When an O atom (neighbours Ga at 1.93 Å (which has 4 O), Zn at 2.04 Å (4 O), In at 2.07 Å (5 O), In at 2.45 Å (3 O); 3.47 Å from the defect) at an O vacancy holding one H (charge -1; as H on metal; the missing O was bonded to 1 Ga and 2 Zn; nearest metals Ga at 1.8 Å, Zn at 2.1 Å, In at 2.5 Å, Zn at 3.0 Å and Zn at 3.4 Å) in InGaZnO₄ in the amorphous phase is calculated with r²SCAN (remark: such values missed their lab check; a learned potential made the glass; metals trap two of the electrons, and in HSE06 such forms are almost never as stable as charge +1; includes a lasting rearrangement of the glass), the quadrupole coupling C_Q of ¹⁷O is -2.14 MHz and the field-gradient asymmetry η is 0.68.